Calculations on the Sc-Li pair (Sc_{Hf}–Li_{i}) in baddeleyite-type HfO2 (charge 0, atom: Li with 5 O at 1.85 to 2.09 Å, 1 Sc at 2.36 Å and 1 Hf at 2.63 Å, part of the defect) with PBEsol ΔSCF on r2SCAN geometries (remark: such values missed their lab check, which had only other elements) yield a Li 1s binding energy minus that of lithium substituting for hafnium in charge state -3 of 0.80 eV.